Relaxed structures from a DFT study of these cases:
- a 2-atom Zn cluster on bare wurtzite ZnO(10-10)
- a single Zn adatom on bare wurtzite ZnO(10-10)
- a 3-atom Zn cluster on bare wurtzite ZnO(10-10)
- a 4-atom Zn cluster on bare wurtzite ZnO(10-10)
- a 5-atom Zn cluster on bare wurtzite ZnO(10-10)
- a 6-atom Zn cluster on bare wurtzite ZnO(10-10)

They can include metastable forms and reference structures, such as a clean host or a free molecule. Learned potentials proposed many of the starting structures, and made any amorphous part.

A slab (O64Zn66), relaxed in PBEsol with the first 64 atoms held:
130
Lattice="12.9027 0 0 0 10.3924 0 0 0 27.8" pbc="T T F"
O 1.607 1.972 2
O 4.833 1.972 2
O 8.059 1.972 2
O 11.284 1.972 2
O 1.607 7.168 2
O 4.833 7.168 2
O 8.059 7.168 2
O 11.284 7.168 2
Zn 1.607 0.163 2.344
Zn 4.833 0.163 2.344
Zn 8.059 0.163 2.344
Zn 11.284 0.163 2.344
Zn 1.607 5.359 2.344
Zn 4.833 5.359 2.344
Zn 8.059 5.359 2.344
Zn 11.284 5.359 2.344
Zn 3.22 2.578 2.815
Zn 6.446 2.578 2.815
Zn 9.671 2.578 2.815
Zn 12.897 2.578 2.815
Zn 3.22 7.774 2.815
Zn 6.446 7.774 2.815
Zn 9.671 7.774 2.815
Zn 12.897 7.774 2.815
O 3.22 4.541 2.964
O 6.446 4.541 2.964
O 9.671 4.541 2.964
O 12.897 4.541 2.964
O 3.22 9.737 2.964
O 6.446 9.737 2.964
O 9.671 9.737 2.964
O 12.897 9.737 2.964
O 3.22 1.941 4.765
O 6.446 1.941 4.765
O 9.671 1.941 4.765
O 12.897 1.941 4.765
O 3.22 7.137 4.765
O 6.446 7.137 4.765
O 9.671 7.137 4.765
O 12.897 7.137 4.765
Zn 3.22 5.179 4.878
Zn 6.446 5.179 4.878
Zn 9.671 5.179 4.878
Zn 12.897 5.179 4.878
Zn 3.22 10.376 4.878
Zn 6.446 10.376 4.878
Zn 9.671 10.376 4.878
Zn 12.897 10.376 4.878
Zn 1.607 2.556 5.675
Zn 4.833 2.556 5.675
Zn 8.059 2.556 5.675
Zn 11.284 2.556 5.675
Zn 1.607 7.752 5.675
Zn 4.833 7.752 5.675
Zn 8.059 7.752 5.675
Zn 11.284 7.752 5.675
O 1.607 4.53 5.758
O 4.833 4.53 5.758
O 8.059 4.53 5.758
O 11.284 4.53 5.758
O 1.607 9.726 5.758
O 4.833 9.726 5.758
O 8.059 9.726 5.758
O 11.284 9.726 5.758
O 1.611 1.938 7.562
O 4.838 1.933 7.562
O 8.053 1.933 7.562
O 11.28 1.938 7.562
Zn 1.605 5.172 7.631
Zn 4.832 5.162 7.648
Zn 8.06 5.162 7.648
Zn 11.286 5.172 7.632
O 1.588 7.134 7.562
O 4.818 7.133 7.571
O 8.073 7.133 7.571
O 11.303 7.134 7.562
Zn 1.613 10.347 7.639
Zn 4.84 10.343 7.644
Zn 8.052 10.343 7.645
Zn 11.278 10.347 7.639
Zn 3.226 2.567 8.446
Zn 9.665 2.567 8.446
Zn 12.897 2.55 8.447
Zn 6.446 2.586 8.45
Zn 3.187 7.783 8.477
Zn 6.446 7.763 8.456
Zn 9.704 7.783 8.477
Zn 12.897 7.802 8.516
O 3.225 9.745 8.549
O 9.667 9.744 8.55
O 12.897 9.762 8.539
O 3.205 4.532 8.571
O 6.446 4.546 8.578
O 9.686 4.532 8.571
O 12.897 4.521 8.57
O 6.446 9.727 8.562
O 3.228 1.922 10.366
O 6.446 1.933 10.367
O 9.663 1.921 10.366
O 12.897 1.909 10.369
Zn 12.897 5.23 10.415
O 3.192 7.146 10.365
O 6.446 7.13 10.382
O 9.7 7.146 10.366
O 12.897 7.177 10.38
Zn 3.24 5.197 10.471
Zn 6.446 5.172 10.543
Zn 9.652 5.197 10.471
Zn 3.211 10.322 10.506
Zn 9.68 10.322 10.506
Zn 12.897 10.284 10.499
Zn 6.446 10.353 10.516
Zn 1.611 2.696 10.967
Zn 11.28 2.696 10.967
Zn 4.836 2.759 10.969
Zn 8.055 2.759 10.97
Zn 4.813 7.956 10.969
Zn 8.078 7.956 10.969
O 1.609 9.748 11.327
O 11.282 9.748 11.327
O 4.834 9.764 11.339
O 8.057 9.764 11.34
O 1.587 4.528 11.391
O 11.304 4.528 11.391
O 4.813 4.564 11.354
O 8.079 4.564 11.354
Zn 1.604 7.882 11.363
Zn 11.288 7.881 11.363
Zn 1.55 5.959 12.875
Zn 11.342 5.958 12.875

A slab (O64Zn66), relaxed in rev-vdW-DF2 with the first 64 atoms held:
130
Lattice="12.9027 0 0 0 10.3924 0 0 0 27.8" pbc="T T F"
O 1.607 1.972 2
O 4.833 1.972 2
O 8.059 1.972 2
O 11.284 1.972 2
O 1.607 7.168 2
O 4.833 7.168 2
O 8.059 7.168 2
O 11.284 7.168 2
Zn 1.607 0.163 2.344
Zn 4.833 0.163 2.344
Zn 8.059 0.163 2.344
Zn 11.284 0.163 2.344
Zn 1.607 5.359 2.344
Zn 4.833 5.359 2.344
Zn 8.059 5.359 2.344
Zn 11.284 5.359 2.344
Zn 3.22 2.578 2.815
Zn 6.446 2.578 2.815
Zn 9.671 2.578 2.815
Zn 12.897 2.578 2.815
Zn 3.22 7.774 2.815
Zn 6.446 7.774 2.815
Zn 9.671 7.774 2.815
Zn 12.897 7.774 2.815
O 3.22 4.541 2.964
O 6.446 4.541 2.964
O 9.671 4.541 2.964
O 12.897 4.541 2.964
O 3.22 9.737 2.964
O 6.446 9.737 2.964
O 9.671 9.737 2.964
O 12.897 9.737 2.964
O 3.22 1.941 4.765
O 6.446 1.941 4.765
O 9.671 1.941 4.765
O 12.897 1.941 4.765
O 3.22 7.137 4.765
O 6.446 7.137 4.765
O 9.671 7.137 4.765
O 12.897 7.137 4.765
Zn 3.22 5.179 4.878
Zn 6.446 5.179 4.878
Zn 9.671 5.179 4.878
Zn 12.897 5.179 4.878
Zn 3.22 10.376 4.878
Zn 6.446 10.376 4.878
Zn 9.671 10.376 4.878
Zn 12.897 10.376 4.878
Zn 1.607 2.556 5.675
Zn 4.833 2.556 5.675
Zn 8.059 2.556 5.675
Zn 11.284 2.556 5.675
Zn 1.607 7.752 5.675
Zn 4.833 7.752 5.675
Zn 8.059 7.752 5.675
Zn 11.284 7.752 5.675
O 1.607 4.53 5.758
O 4.833 4.53 5.758
O 8.059 4.53 5.758
O 11.284 4.53 5.758
O 1.607 9.726 5.758
O 4.833 9.726 5.758
O 8.059 9.726 5.758
O 11.284 9.726 5.758
O 1.607 1.936 7.582
O 4.839 1.934 7.583
O 8.052 1.934 7.583
O 11.284 1.936 7.582
O 1.583 7.136 7.588
O 4.818 7.135 7.593
O 8.073 7.135 7.593
O 11.308 7.136 7.588
Zn 1.599 5.162 7.659
Zn 4.834 5.153 7.671
Zn 8.057 5.153 7.671
Zn 11.292 5.162 7.659
Zn 1.609 10.334 7.665
Zn 4.84 10.333 7.669
Zn 8.052 10.333 7.669
Zn 11.283 10.334 7.665
Zn 3.224 2.549 8.5
Zn 9.668 2.549 8.5
Zn 12.897 2.543 8.508
Zn 6.446 2.572 8.509
Zn 3.186 7.769 8.534
Zn 6.446 7.751 8.513
Zn 9.706 7.769 8.535
O 3.206 4.528 8.617
O 6.446 4.546 8.638
O 9.685 4.528 8.617
O 12.897 4.526 8.642
Zn 12.897 7.776 8.598
O 3.224 9.744 8.606
O 6.446 9.727 8.622
O 9.668 9.744 8.606
O 12.897 9.752 8.602
O 3.229 1.919 10.435
O 6.446 1.932 10.442
O 9.663 1.919 10.436
O 12.897 1.906 10.442
O 3.186 7.139 10.438
O 9.705 7.139 10.439
Zn 3.237 5.176 10.529
Zn 9.654 5.177 10.529
Zn 12.897 5.212 10.525
O 6.446 7.127 10.455
O 12.897 7.171 10.491
Zn 6.446 5.159 10.625
Zn 3.21 10.31 10.58
Zn 6.446 10.339 10.594
Zn 9.681 10.31 10.58
Zn 12.897 10.271 10.579
Zn 1.61 2.672 11.112
Zn 4.834 2.735 11.115
Zn 8.057 2.735 11.115
Zn 11.281 2.672 11.112
Zn 4.809 7.929 11.112
Zn 8.082 7.929 11.112
O 1.61 9.745 11.442
O 11.281 9.745 11.442
O 1.598 4.522 11.506
O 11.293 4.522 11.507
O 4.807 4.56 11.468
O 8.084 4.56 11.469
Zn 1.608 7.863 11.498
Zn 11.283 7.863 11.498
O 4.833 9.756 11.454
O 8.058 9.756 11.454
Zn 1.713 5.939 13.071
Zn 11.179 5.939 13.072

A slab (O64Zn66), relaxed in PBEsol with the first 64 atoms held:
130
Lattice="12.9027 0 0 0 10.3924 0 0 0 27.8" pbc="T T F"
O 1.607 1.972 2
O 4.833 1.972 2
O 8.059 1.972 2
O 11.284 1.972 2
O 1.607 7.168 2
O 4.833 7.168 2
O 8.059 7.168 2
O 11.284 7.168 2
Zn 1.607 0.163 2.344
Zn 4.833 0.163 2.344
Zn 8.059 0.163 2.344
Zn 11.284 0.163 2.344
Zn 1.607 5.359 2.344
Zn 4.833 5.359 2.344
Zn 8.059 5.359 2.344
Zn 11.284 5.359 2.344
Zn 3.22 2.578 2.815
Zn 6.446 2.578 2.815
Zn 9.671 2.578 2.815
Zn 12.897 2.578 2.815
Zn 3.22 7.774 2.815
Zn 6.446 7.774 2.815
Zn 9.671 7.774 2.815
Zn 12.897 7.774 2.815
O 3.22 4.541 2.964
O 6.446 4.541 2.964
O 9.671 4.541 2.964
O 12.897 4.541 2.964
O 3.22 9.737 2.964
O 6.446 9.737 2.964
O 9.671 9.737 2.964
O 12.897 9.737 2.964
O 3.22 1.941 4.765
O 6.446 1.941 4.765
O 9.671 1.941 4.765
O 12.897 1.941 4.765
O 3.22 7.137 4.765
O 6.446 7.137 4.765
O 9.671 7.137 4.765
O 12.897 7.137 4.765
Zn 3.22 5.179 4.878
Zn 6.446 5.179 4.878
Zn 9.671 5.179 4.878
Zn 12.897 5.179 4.878
Zn 3.22 10.376 4.878
Zn 6.446 10.376 4.878
Zn 9.671 10.376 4.878
Zn 12.897 10.376 4.878
Zn 1.607 2.556 5.675
Zn 4.833 2.556 5.675
Zn 8.059 2.556 5.675
Zn 11.284 2.556 5.675
Zn 1.607 7.752 5.675
Zn 4.833 7.752 5.675
Zn 8.059 7.752 5.675
Zn 11.284 7.752 5.675
O 1.607 4.53 5.758
O 4.833 4.53 5.758
O 8.059 4.53 5.758
O 11.284 4.53 5.758
O 1.607 9.726 5.758
O 4.833 9.726 5.758
O 8.059 9.726 5.758
O 11.284 9.726 5.758
O 1.607 1.932 7.564
O 4.826 1.931 7.561
O 8.057 1.935 7.562
O 11.292 1.931 7.561
Zn 4.836 5.164 7.644
Zn 8.057 5.163 7.632
Zn 11.283 5.165 7.641
O 1.607 7.128 7.569
O 4.853 7.134 7.57
O 8.058 7.127 7.553
O 11.265 7.135 7.569
Zn 1.607 10.345 7.647
Zn 4.825 10.343 7.644
Zn 8.057 10.347 7.641
Zn 11.293 10.343 7.644
Zn 1.606 5.153 7.654
Zn 3.218 2.585 8.447
Zn 6.439 2.561 8.445
Zn 9.677 2.556 8.443
Zn 12.9 2.585 8.448
Zn 3.232 7.768 8.453
Zn 6.477 7.788 8.492
Zn 9.639 7.791 8.486
Zn 12.886 7.768 8.454
O 9.674 9.752 8.55
O 3.226 4.545 8.575
O 6.456 4.526 8.569
O 9.662 4.522 8.56
O 12.888 4.545 8.578
O 3.217 9.73 8.565
O 6.442 9.749 8.55
O 12.9 9.731 8.566
O 3.218 1.938 10.366
O 6.436 1.915 10.366
O 9.68 1.917 10.366
O 12.898 1.94 10.367
Zn 9.702 5.209 10.437
O 3.227 7.135 10.378
O 12.888 7.135 10.379
O 6.478 7.156 10.373
O 9.642 7.154 10.364
Zn 3.23 5.175 10.536
Zn 6.421 5.212 10.457
Zn 12.884 5.176 10.539
Zn 6.46 10.313 10.51
Zn 9.655 10.315 10.51
Zn 3.221 10.361 10.518
Zn 12.895 10.363 10.518
Zn 8.057 2.693 10.951
Zn 1.608 2.775 10.962
Zn 4.831 2.763 10.963
Zn 11.286 2.764 10.963
Zn 1.607 7.969 10.96
Zn 4.86 7.962 10.971
Zn 11.255 7.966 10.967
O 8.058 9.729 11.332
O 1.606 9.771 11.346
O 4.83 9.77 11.347
O 11.286 9.773 11.347
O 8.062 4.523 11.378
O 1.605 4.576 11.352
O 4.859 4.566 11.357
O 11.252 4.566 11.366
Zn 8.059 7.861 11.469
Zn 8.165 5.88 12.853
Zn 9.04 4.682 14.941

A slab (O64Zn66), relaxed in rev-vdW-DF2 with the first 64 atoms held:
130
Lattice="12.9027 0 0 0 10.3924 0 0 0 27.8" pbc="T T F"
O 1.607 1.972 2
O 4.833 1.972 2
O 8.059 1.972 2
O 11.284 1.972 2
O 1.607 7.168 2
O 4.833 7.168 2
O 8.059 7.168 2
O 11.284 7.168 2
Zn 1.607 0.163 2.344
Zn 4.833 0.163 2.344
Zn 8.059 0.163 2.344
Zn 11.284 0.163 2.344
Zn 1.607 5.359 2.344
Zn 4.833 5.359 2.344
Zn 8.059 5.359 2.344
Zn 11.284 5.359 2.344
Zn 3.22 2.578 2.815
Zn 6.446 2.578 2.815
Zn 9.671 2.578 2.815
Zn 12.897 2.578 2.815
Zn 3.22 7.774 2.815
Zn 6.446 7.774 2.815
Zn 9.671 7.774 2.815
Zn 12.897 7.774 2.815
O 3.22 4.541 2.964
O 6.446 4.541 2.964
O 9.671 4.541 2.964
O 12.897 4.541 2.964
O 3.22 9.737 2.964
O 6.446 9.737 2.964
O 9.671 9.737 2.964
O 12.897 9.737 2.964
O 3.22 1.941 4.765
O 6.446 1.941 4.765
O 9.671 1.941 4.765
O 12.897 1.941 4.765
O 3.22 7.137 4.765
O 6.446 7.137 4.765
O 9.671 7.137 4.765
O 12.897 7.137 4.765
Zn 3.22 5.179 4.878
Zn 6.446 5.179 4.878
Zn 9.671 5.179 4.878
Zn 12.897 5.179 4.878
Zn 3.22 10.376 4.878
Zn 6.446 10.376 4.878
Zn 9.671 10.376 4.878
Zn 12.897 10.376 4.878
Zn 1.607 2.556 5.675
Zn 4.833 2.556 5.675
Zn 8.059 2.556 5.675
Zn 11.284 2.556 5.675
Zn 1.607 7.752 5.675
Zn 4.833 7.752 5.675
Zn 8.059 7.752 5.675
Zn 11.284 7.752 5.675
O 1.607 4.53 5.758
O 4.833 4.53 5.758
O 8.059 4.53 5.758
O 11.284 4.53 5.758
O 1.607 9.726 5.758
O 4.833 9.726 5.758
O 8.059 9.726 5.758
O 11.284 9.726 5.758
O 1.607 1.935 7.586
O 4.825 1.933 7.582
O 8.057 1.935 7.581
O 11.293 1.932 7.582
O 1.607 7.13 7.59
O 4.853 7.137 7.593
O 8.058 7.129 7.576
O 11.265 7.138 7.592
Zn 1.607 5.145 7.679
Zn 4.834 5.156 7.669
Zn 8.056 5.154 7.656
Zn 11.285 5.157 7.665
Zn 1.607 10.336 7.672
Zn 4.826 10.333 7.668
Zn 8.057 10.336 7.665
Zn 11.292 10.333 7.668
Zn 6.439 2.548 8.5
Zn 9.676 2.543 8.497
Zn 3.218 2.572 8.506
Zn 12.899 2.573 8.506
Zn 3.231 7.756 8.511
Zn 9.639 7.775 8.548
Zn 12.886 7.756 8.512
O 3.226 4.546 8.636
O 6.455 4.527 8.623
O 9.664 4.522 8.613
O 12.889 4.547 8.638
Zn 6.477 7.771 8.555
O 3.217 9.731 8.624
O 6.442 9.746 8.608
O 9.674 9.75 8.607
O 12.9 9.732 8.625
O 3.219 1.937 10.44
O 6.434 1.912 10.434
O 9.681 1.914 10.434
O 12.897 1.939 10.441
O 9.633 7.151 10.446
Zn 6.426 5.197 10.531
Zn 9.697 5.194 10.506
O 3.227 7.133 10.452
O 12.887 7.133 10.453
O 6.487 7.153 10.457
Zn 3.23 5.162 10.617
Zn 12.883 5.163 10.619
Zn 3.222 10.349 10.594
Zn 6.459 10.3 10.584
Zn 9.655 10.302 10.583
Zn 12.894 10.351 10.595
Zn 1.608 2.748 11.111
Zn 4.833 2.74 11.111
Zn 8.057 2.665 11.091
Zn 11.283 2.741 11.108
Zn 1.607 7.945 11.109
Zn 4.863 7.937 11.114
Zn 11.251 7.941 11.109
O 8.058 9.736 11.449
O 8.063 4.513 11.488
O 1.605 4.569 11.471
O 4.864 4.563 11.472
O 11.245 4.564 11.48
O 1.606 9.767 11.462
O 4.83 9.763 11.463
O 11.285 9.766 11.463
Zn 8.059 7.855 11.605
Zn 8.174 5.869 13.022
Zn 9.192 4.489 15.037

A slab (O64Zn67), relaxed in r2SCAN+rVV10 with the first 64 atoms held:
131
Lattice="12.9027 0 0 0 10.3924 0 0 0 27.8" pbc="T T F"
O 1.607 1.972 2
O 4.833 1.972 2
O 8.059 1.972 2
O 11.284 1.972 2
O 1.607 7.168 2
O 4.833 7.168 2
O 8.059 7.168 2
O 11.284 7.168 2
Zn 1.607 0.163 2.344
Zn 4.833 0.163 2.344
Zn 8.059 0.163 2.344
Zn 11.284 0.163 2.344
Zn 1.607 5.359 2.344
Zn 4.833 5.359 2.344
Zn 8.059 5.359 2.344
Zn 11.284 5.359 2.344
Zn 3.22 2.578 2.815
Zn 6.446 2.578 2.815
Zn 9.671 2.578 2.815
Zn 12.897 2.578 2.815
Zn 3.22 7.774 2.815
Zn 6.446 7.774 2.815
Zn 9.671 7.774 2.815
Zn 12.897 7.774 2.815
O 3.22 4.541 2.964
O 6.446 4.541 2.964
O 9.671 4.541 2.964
O 12.897 4.541 2.964
O 3.22 9.737 2.964
O 6.446 9.737 2.964
O 9.671 9.737 2.964
O 12.897 9.737 2.964
O 3.22 1.941 4.765
O 6.446 1.941 4.765
O 9.671 1.941 4.765
O 12.897 1.941 4.765
O 3.22 7.137 4.765
O 6.446 7.137 4.765
O 9.671 7.137 4.765
O 12.897 7.137 4.765
Zn 3.22 5.179 4.878
Zn 6.446 5.179 4.878
Zn 9.671 5.179 4.878
Zn 12.897 5.179 4.878
Zn 3.22 10.376 4.878
Zn 6.446 10.376 4.878
Zn 9.671 10.376 4.878
Zn 12.897 10.376 4.878
Zn 1.607 2.556 5.675
Zn 4.833 2.556 5.675
Zn 8.059 2.556 5.675
Zn 11.284 2.556 5.675
Zn 1.607 7.752 5.675
Zn 4.833 7.752 5.675
Zn 8.059 7.752 5.675
Zn 11.284 7.752 5.675
O 1.607 4.53 5.758
O 4.833 4.53 5.758
O 8.059 4.53 5.758
O 11.284 4.53 5.758
O 1.607 9.726 5.758
O 4.833 9.726 5.758
O 8.059 9.726 5.758
O 11.284 9.726 5.758
O 4.833 1.93 7.543
O 4.833 7.132 7.548
O 1.627 1.944 7.57
O 8.039 1.945 7.57
O 11.284 1.937 7.571
Zn 1.603 5.153 7.638
Zn 4.833 5.166 7.618
Zn 8.062 5.154 7.638
O 1.614 7.13 7.562
O 8.052 7.13 7.562
O 11.284 7.126 7.564
Zn 1.602 10.364 7.635
Zn 4.833 10.359 7.624
Zn 8.064 10.364 7.635
Zn 11.284 10.351 7.65
Zn 11.284 5.146 7.652
Zn -0.001 7.775 8.441
Zn 9.667 7.775 8.441
Zn 0.008 2.574 8.454
Zn 3.258 2.569 8.491
Zn 6.408 2.569 8.491
Zn 9.659 2.574 8.454
O 3.233 4.538 8.54
O 6.433 4.539 8.539
Zn 3.236 7.774 8.452
Zn 6.43 7.775 8.452
O 3.223 9.736 8.54
O 6.442 9.736 8.54
O 0 4.536 8.565
O 9.666 4.536 8.565
O -0.001 9.736 8.562
O 9.666 9.736 8.562
O 3.245 7.1 10.333
O 6.422 7.101 10.333
Zn 3.209 0.026 10.424
Zn 6.456 0.027 10.424
O 0.01 1.943 10.376
O 9.656 1.943 10.376
O 3.275 1.985 10.376
O 6.39 1.986 10.376
Zn 3.222 5.112 10.432
Zn 6.444 5.113 10.431
O 0.004 7.136 10.359
O 9.662 7.136 10.359
Zn 0.01 5.166 10.518
Zn 9.656 5.166 10.519
Zn 0.01 10.366 10.52
Zn 9.655 10.366 10.52
Zn 1.644 2.738 11.001
Zn 8.022 2.739 11
Zn 11.284 2.752 10.971
Zn 1.639 7.936 10.951
Zn 8.027 7.938 10.951
Zn 11.285 7.948 10.963
Zn 4.833 7.824 11.224
O 1.633 4.564 11.339
O 8.033 4.564 11.339
O 11.284 4.566 11.316
O 1.648 9.749 11.312
O 4.833 9.713 11.287
O 8.018 9.751 11.312
O 11.284 9.761 11.314
O 4.834 4.509 11.453
Zn 4.832 2.524 11.621
Zn 4.838 5.913 12.785
Zn 4.83 0.514 12.994
Zn 4.832 8.611 14.013

A slab (O64Zn67), relaxed in r2SCAN+rVV10 with the first 64 atoms held:
131
Lattice="12.9027 0 0 0 10.3924 0 0 0 27.8" pbc="T T F"
O 1.607 1.972 2
O 4.833 1.972 2
O 8.059 1.972 2
O 11.284 1.972 2
O 1.607 7.168 2
O 4.833 7.168 2
O 8.059 7.168 2
O 11.284 7.168 2
Zn 1.607 0.163 2.344
Zn 4.833 0.163 2.344
Zn 8.059 0.163 2.344
Zn 11.284 0.163 2.344
Zn 1.607 5.359 2.344
Zn 4.833 5.359 2.344
Zn 8.059 5.359 2.344
Zn 11.284 5.359 2.344
Zn 3.22 2.578 2.815
Zn 6.446 2.578 2.815
Zn 9.671 2.578 2.815
Zn 12.897 2.578 2.815
Zn 3.22 7.774 2.815
Zn 6.446 7.774 2.815
Zn 9.671 7.774 2.815
Zn 12.897 7.774 2.815
O 3.22 4.541 2.964
O 6.446 4.541 2.964
O 9.671 4.541 2.964
O 12.897 4.541 2.964
O 3.22 9.737 2.964
O 6.446 9.737 2.964
O 9.671 9.737 2.964
O 12.897 9.737 2.964
O 3.22 1.941 4.765
O 6.446 1.941 4.765
O 9.671 1.941 4.765
O 12.897 1.941 4.765
O 3.22 7.137 4.765
O 6.446 7.137 4.765
O 9.671 7.137 4.765
O 12.897 7.137 4.765
Zn 3.22 5.179 4.878
Zn 6.446 5.179 4.878
Zn 9.671 5.179 4.878
Zn 12.897 5.179 4.878
Zn 3.22 10.376 4.878
Zn 6.446 10.376 4.878
Zn 9.671 10.376 4.878
Zn 12.897 10.376 4.878
Zn 1.607 2.556 5.675
Zn 4.833 2.556 5.675
Zn 8.059 2.556 5.675
Zn 11.284 2.556 5.675
Zn 1.607 7.752 5.675
Zn 4.833 7.752 5.675
Zn 8.059 7.752 5.675
Zn 11.284 7.752 5.675
O 1.607 4.53 5.758
O 4.833 4.53 5.758
O 8.059 4.53 5.758
O 11.284 4.53 5.758
O 1.607 9.726 5.758
O 4.833 9.726 5.758
O 8.059 9.726 5.758
O 11.284 9.726 5.758
O 1.607 1.936 7.547
O 1.607 7.124 7.542
O 4.827 1.931 7.56
O 8.058 1.928 7.562
O 11.289 1.931 7.559
Zn 1.607 5.161 7.625
Zn 4.838 5.168 7.634
Zn 8.058 5.155 7.649
Zn 11.279 5.168 7.635
O 4.813 7.14 7.569
O 8.059 7.133 7.571
O 11.304 7.14 7.569
Zn 4.836 10.347 7.639
Zn 11.281 10.347 7.639
Zn 1.607 10.362 7.618
Zn 8.059 10.341 7.651
Zn 0.006 2.577 8.445
Zn 3.208 2.577 8.446
Zn 6.442 2.578 8.439
Zn 9.675 2.578 8.439
O 3.218 4.538 8.539
O 12.899 4.538 8.539
Zn 0.033 7.763 8.492
Zn 3.181 7.762 8.491
Zn 6.432 7.769 8.453
Zn 9.685 7.769 8.453
O 0.008 9.733 8.539
O 3.206 9.732 8.538
O 6.441 4.539 8.561
O 9.676 4.538 8.56
O 6.44 9.731 8.563
O 9.677 9.731 8.564
O 0.014 1.897 10.327
O 3.2 1.896 10.326
O 6.437 1.936 10.357
O 9.68 1.936 10.356
Zn 3.232 5.225 10.423
Zn 12.885 5.226 10.424
O 6.43 7.134 10.376
O 9.687 7.135 10.375
O 0.052 7.183 10.378
O 3.163 7.182 10.377
Zn 3.217 10.298 10.432
Zn 12.901 10.299 10.434
Zn 6.428 5.165 10.518
Zn 9.687 5.166 10.517
Zn 6.431 10.359 10.516
Zn 9.686 10.36 10.517
Zn 4.801 2.737 10.946
Zn 11.315 2.74 10.944
Zn 8.059 2.751 10.96
Zn 4.797 7.933 11
Zn 8.058 7.944 10.968
Zn 11.32 7.933 11.001
Zn 1.607 2.634 11.177
O 1.607 4.517 11.271
O 4.791 4.549 11.31
O 8.058 4.562 11.311
O 11.325 4.551 11.308
O 4.809 9.758 11.337
O 8.059 9.758 11.312
O 11.309 9.758 11.338
O 1.608 9.708 11.462
Zn 1.608 7.712 11.635
Zn 1.611 0.733 12.782
Zn 1.611 5.694 13.015
Zn 1.611 3.366 13.929

A slab (O64Zn67), relaxed in r2SCAN+rVV10 with the first 64 atoms held:
131
Lattice="12.9027 0 0 0 10.3924 0 0 0 27.8" pbc="T T F"
O 1.607 1.972 2
O 4.833 1.972 2
O 8.059 1.972 2
O 11.284 1.972 2
O 1.607 7.168 2
O 4.833 7.168 2
O 8.059 7.168 2
O 11.284 7.168 2
Zn 1.607 0.163 2.344
Zn 4.833 0.163 2.344
Zn 8.059 0.163 2.344
Zn 11.284 0.163 2.344
Zn 1.607 5.359 2.344
Zn 4.833 5.359 2.344
Zn 8.059 5.359 2.344
Zn 11.284 5.359 2.344
Zn 3.22 2.578 2.815
Zn 6.446 2.578 2.815
Zn 9.671 2.578 2.815
Zn 12.897 2.578 2.815
Zn 3.22 7.774 2.815
Zn 6.446 7.774 2.815
Zn 9.671 7.774 2.815
Zn 12.897 7.774 2.815
O 3.22 4.541 2.964
O 6.446 4.541 2.964
O 9.671 4.541 2.964
O 12.897 4.541 2.964
O 3.22 9.737 2.964
O 6.446 9.737 2.964
O 9.671 9.737 2.964
O 12.897 9.737 2.964
O 3.22 1.941 4.765
O 6.446 1.941 4.765
O 9.671 1.941 4.765
O 12.897 1.941 4.765
O 3.22 7.137 4.765
O 6.446 7.137 4.765
O 9.671 7.137 4.765
O 12.897 7.137 4.765
Zn 3.22 5.179 4.878
Zn 6.446 5.179 4.878
Zn 9.671 5.179 4.878
Zn 12.897 5.179 4.878
Zn 3.22 10.376 4.878
Zn 6.446 10.376 4.878
Zn 9.671 10.376 4.878
Zn 12.897 10.376 4.878
Zn 1.607 2.556 5.675
Zn 4.833 2.556 5.675
Zn 8.059 2.556 5.675
Zn 11.284 2.556 5.675
Zn 1.607 7.752 5.675
Zn 4.833 7.752 5.675
Zn 8.059 7.752 5.675
Zn 11.284 7.752 5.675
O 1.607 4.53 5.758
O 4.833 4.53 5.758
O 8.059 4.53 5.758
O 11.284 4.53 5.758
O 1.607 9.726 5.758
O 4.833 9.726 5.758
O 8.059 9.726 5.758
O 11.284 9.726 5.758
O 4.833 1.929 7.542
O 4.833 7.133 7.546
O 1.627 1.944 7.568
O 8.039 1.943 7.568
O 11.284 1.937 7.57
Zn 1.604 5.152 7.638
Zn 4.833 5.167 7.617
Zn 8.062 5.152 7.638
O 1.612 7.128 7.559
O 8.053 7.128 7.56
O 11.284 7.124 7.562
Zn 1.601 10.364 7.634
Zn 4.833 10.359 7.623
Zn 8.064 10.364 7.634
Zn 11.284 10.351 7.648
Zn 11.284 5.145 7.651
Zn 3.233 7.775 8.445
Zn 6.433 7.775 8.445
Zn 9.667 7.775 8.439
Zn 12.901 7.775 8.439
Zn 0.007 2.574 8.451
Zn 3.258 2.568 8.489
Zn 6.408 2.568 8.489
Zn 9.658 2.573 8.452
O 3.234 4.538 8.537
O 6.432 4.538 8.537
O 3.223 9.736 8.537
O 6.443 9.735 8.537
O 0.001 4.536 8.563
O 9.665 4.536 8.563
O -0.001 9.736 8.56
O 9.666 9.736 8.56
O 3.242 7.098 10.325
O 6.423 7.098 10.325
Zn 3.207 0.028 10.42
Zn 6.459 0.028 10.42
O 0.01 1.939 10.374
O 9.655 1.938 10.375
O 3.277 1.986 10.376
O 6.389 1.985 10.376
Zn 3.222 5.11 10.429
Zn 6.443 5.109 10.429
O 0.004 7.133 10.357
O 9.662 7.133 10.357
Zn 0.009 5.165 10.515
Zn 9.656 5.164 10.515
Zn 0.01 10.363 10.516
Zn 9.655 10.362 10.517
Zn 1.639 7.938 10.943
Zn 8.026 7.937 10.943
Zn 1.642 2.74 10.996
Zn 8.024 2.74 10.997
Zn 11.284 2.75 10.965
Zn 11.284 7.948 10.958
Zn 4.833 7.833 11.189
O 1.633 4.565 11.336
O 8.033 4.564 11.336
O 11.284 4.562 11.31
O 1.648 9.748 11.308
O 4.833 9.717 11.274
O 8.018 9.747 11.308
O 11.284 9.758 11.309
O 4.832 4.513 11.454
Zn 4.833 2.524 11.62
Zn 4.831 5.931 12.779
Zn 4.835 0.508 12.997
Zn 4.834 8.582 13.95
